[DFT-r2SCAN] C on Si's site with added F near the interface of nitrided SiO2 on the polar faces of 4H-SiC, 3.2 Å into the 4H-SiC from interface 1, the Si face, (0001), of 4H-SiC against nitrided SiO2 (remark: one site in one model; shallow levels aren't counted; the passivant doesn't stay bonded at the defect): favoured charge state with the Fermi energy at the 4H-SiC VBM = 1 e, most stable charge state when E_F lies at the CBM of 4H-SiC = -1 e
[DFT-r2SCAN] amorphous Ga-Zn oxide (Ga:Zn = 2:1), O atom (bonded to 2 Ga and 1 Zn; 2.47 Å from the defect) at an O vacancy holding one H (charge -1; as H on metal; the missing O was bonded to 3 Ga; nearest metals Ga at 1.7 Å, Ga at 1.8 Å, Ga at 2.2 Å, Zn at 2.9 Å and Ga at 3.1 Å) (remark: such values missed their lab check; a learned potential made the glass; metals trap two of the electrons): ¹⁷O quadrupole coupling constant (C_Q) = 4.86 MHz, quadrupolar asymmetry = 0.89
[optB86b-vdW on r²SCAN geometries] IrAl (space group Pm-3m), vacancy-mediated migration of Mg, on Al's site, paired with a vacancy of Al (remark: the same calculation in r2SCAN missed its lab check): extrinsic diffusion activation energy (fixed vacancy concentration) = 2.65 eV
[ωB97X-D3(BJ)] InH2(CH3) + AlH3 → InH3 + AlH2(CH3) (gas-phase ligand exchange): r(In–H) for the bond formed in the first product = 1.72 Å, Mayer bond index for the In-H bond formed in the first product = 0.96, Hirshfeld stockholder charge on the first product's indium atom = 0.45 e, new Al–C bond length in the second product = 1.95 Å, Mayer bond order of the new Al-C bond in the second product = 1.07, Hirshfeld charge of the aluminum atom in the second product = 0.52 e
[r²SCAN ΔSCF on r²SCAN+rVV10 geometries] surface-fluorinated monoclinic HfO2(001) bearing 7.6 bridging fluorine atoms per square nanometer, N atom (bonded to 2 C and Si, and to Hf of the surface) of intact adsorbed SiMe3(NMe2), coverage 0.95 per nm² (remark: its lab check passed, but had no case like this; one of several forms of this termination; the surface is metastable, as it has a lower form): N 1s core ionization energy (relative to the vacuum level of the surface with no adsorbate, calibrated using one experimental peak) = 404.64 eV
[rev-vdW-DF2] tantalum atom replacing sulfur in a free-standing 2H-MoS2 monolayer (remark: such values missed their lab check): (+/0) defect level above the top of the valence band = 1.01 eV, (+/0) defect level below the bottom of the conduction band = 0.72 eV, Fermi-level position of the +1/0 charge-state transition, with the vacuum level as zero = -5.15 eV, (0/−) defect level above the top of the valence band = 1.79 eV, (0/−) defect level below the bottom of the conduction band = -0.06 eV, Fermi-level position of the 0/-1 charge-state transition, with the vacuum level as zero = -4.37 eV
[r²SCAN with semicore states] amorphous In-Ga-Zn-O (In:Ga:Zn = 3:2:1), O atom (bonded to 3 In and 1 Ga at 1.90 to 2.32 Å), defect-free, quenched sample 4 (remark: such values missed their lab check; a learned potential made the glass): ¹⁷O quadrupole coupling constant (C_Q) = 4.57 MHz
[PBEsol on rescaled r²SCAN geometries] SiC (carborundum) (space group P6_3mc), cleavage along a (0001) plane decorated with H interstitials, 4H polytype, 6.1 H per nm² or 1 per 2 primitive cells of the plane, neutral cell, cut between atomic planes 1.89 Å apart, with Si outermost on one side and C on the other (remark: not checked against measurements; may depend on the slab's thickness): change in unrelaxed cleavage energy per H atom with respect to the pristine crystal = -4.53 eV
[HSE06 on r²SCAN geometries] GaAs (gallium monoarsenide) (space group F-43m), Be on Ga's site at the As core of the perfect 60° dislocation, Burgers vector 1/2⟨110⟩, line along ⟨110⟩, glide plane (111), core structure: glide set, with a 5/7 ring and a single period, one defect per 16.0 Å of line (remark: not checked against measurements; includes the potential of a charged line, which depends on the cell): core-site defect level (+1/-1) above bulk E_v = 0.60 eV
[r²SCAN+rVV10] anatase TiO2(001) after O-to-Cl exchange of 7.0 O atoms/nm² (2 Cl per O removed), starting from the clean surface, reaction O(surface) + 2 HCl(g) → 2 Cl(surface) + H2O(g), 1.28 nm² cell (remark: not checked against measurements; a rebuilt layer, which a real surface needn't reach; the starting surface has a lower form): cumulative average reaction energy up to this coverage, starting from zero = -0.93 eV, interval-averaged reaction energy (coverage from 5.5/nm² to the current coverage) = -0.15 eV
[G0W0@ωB97X-D3(BJ)//ωB97X-D3(BJ)] gaseous MoSCl3, name: trichlorosulfidomolybdenum (remark: not checked against measurements): E_B of occupied level 7 (numbered from the HOMO, degenerate levels grouped) = 12.5 eV, E_B of occupied level 8 (numbered from the HOMO, degenerate levels grouped) = 13.2 eV, E_B of occupied level 9 (numbered from the HOMO, degenerate levels grouped) = 13.4 eV, E_B of occupied level 10 (numbered from the HOMO, degenerate levels grouped) = 13.8 eV, E_B of occupied level 11 (numbered from the HOMO, degenerate levels grouped) = 14.2 eV, E_B of occupied level 12 (numbered from the HOMO, degenerate levels grouped) = 21.5 eV
[a mean-field microkinetic model on optB88-vdW//rev-vdW-DF2 (worse than guessing on published processes)] thermal ALD of TiSi2 on Si-terminated C49-TiSi2(021) (axes a < c < b) from Ti(N(CH3)2)3Cp, then SiH4, doses: 10 Pa for 2 s then 100 Pa for 10 s, with 5 s purges (remark: this model missed its lab check; the model has no sink for the precursor's carbon, so any that stays limits growth; no growth of TiSi2, with solid Si3N4 favoured; that may be false, as this functional puts deposition too far uphill): net Si deposition per ALD cycle at 100 °C = 0.00 atoms/nm², net Ti deposition per ALD cycle at 100 °C = 0.00 atoms/nm²